Crystal; Case; Functional; Remark; Activation barrier with respect to the separately adsorbed reactants [eV]
the reaction Al(CH3CH(CH2)CH3)3Cl* + RuCl(CO)3* → Al(CH3CH(CH2)CH3)2Cl* + Ru(CH3CH(CH2)CH3)Cl(CO)3* on Al/Ru-terminated RuAl(110); -; r2SCAN+rVV10//rev-vdW-DF2; "the same calculation in rev-vdW-DF2 missed its lab check; a much lower path may exist; the slab's lower magnetic state isn't used"; 2.17
reaction H2* + Br* → HBr* + H* on Al-terminated D023-ZrAl3(110); -; optB88-vdW//rev-vdW-DF2; "the same calculation in rev-vdW-DF2 missed its lab check; the saddle has no imaginary mode on a rigid slab"; 1.59
Ta(CH₃O)₂(NH₂)* + H* → Ta(CH₃O)(NH₂)* + CH₃OH* on the N-terminated ε-TaN(101̄1) surface; -; optB88-vdW//rev-vdW-DF2; "the same calculation in rev-vdW-DF2 missed its lab check; probably too high; only an estimate, as no saddle converged"; 1.63
elementary step *Al(CH₃)₃ + *MoO₂I₂ → *Al(CH₃)₃I + *MoO₂I on the Mo(111) surface; -; RPBE//rev-vdW-DF2; "a bond is so stretched that an adsorbate may be little more than its pieces; the barrier may be far too high, as the path may not begin at the reactant's lowest pose; only an estimate, as no saddle converged; further bonds break past the saddle"; 3.20
the reaction Ru(acac)3* + H* → Ru(acac)2* + Hacac* on Ru(10-15); Hacac: acetylacetone (enol), acac: acetylacetonate; rev-vdW-DF2; "this method missed its lab check; the path may rise further; the barrier may be far too high, as the path may not begin at the reactant's lowest pose; only an estimate, as no saddle converged"; 0.50
elementary step *WF₆ + *AlH₂ → *WF₅ + *AlH₂F on the W(110) surface; -; optB88-vdW//rev-vdW-DF2; "the same calculation in rev-vdW-DF2 missed its lab check; an adsorbed state has a lower form, perhaps behind a barrier; the path may rise further; only an estimate, as no saddle converged"; 1.04
NH₃* + Cl* → NH₂* + HCl* over the Al/Cu-terminated (101) face of theta-CuAl₂; -; r2SCAN+rVV10//rev-vdW-DF2; the same calculation in rev-vdW-DF2 missed its lab check; 1.58
elementary step CHCHCCHCH* + O* → CHCHCCHC* + OH* on Ir(100); -; optB88-vdW//rev-vdW-DF2; "the same calculation in rev-vdW-DF2 missed its lab check; a lower minimum lies just before the saddle"; 0.71
the reaction Rh(acac)3* + O* → Rh(acac)2* + CH3C(O)2CHC(CH3)O* on Rh(211); acac: acetylacetonate; optB88-vdW//rev-vdW-DF2; "the same calculation in rev-vdW-DF2 missed its lab check; only an estimate, as no saddle converged"; 2.48
the reaction CH3C(O)CHCHCHCH* + O* → CH2C(O)CHCHCHCH* + OH* on Pt(111); -; rev-vdW-DF2; "this method missed its lab check; the barrier may be too low, as DFT didn't follow the whole path"; 1.08
reaction Ti(CH3)2Cp2* + H* → Ti(CH3)Cp2* + CH4* on Si-terminated C49-TiSi2(021) (axes a < c < b); -; r2SCAN+rVV10//rev-vdW-DF2; "the same calculation in rev-vdW-DF2 missed its lab check; the saddle is only one stage's, and another may be higher; the barrier may be far too high, as the path may not begin at the reactant's lowest pose; DFT didn't follow the whole path"; 1.56
surface step H₂O* + Cl* → HCl* + OH* on the Al/Cu-terminated (001) surface of η2-CuAl, indexed with b < c < a; -; optB88-vdW//rev-vdW-DF2; "the same calculation in rev-vdW-DF2 missed its lab check; a lower minimum lies just before the saddle"; 0.97